DFT results

We ran HSE03 on ScZr<sub>3</sub>Ga<sub>2</sub> intermetallic (P-4m2, tetragonal) and found that its electronic density of states near the Fermi level (within about 0.2 eV) is 0.621 states/eV per atom.